Simulation summary

We ran PBEsol on InAl3P2Sb2 (C2) and found that its incompressibility is 65 GPa.
We ran PET-OMAD-S (machine-learned potential) on LaY3P4 (Pm-3m, no. 221) and found that its incompressibility is 90 GPa.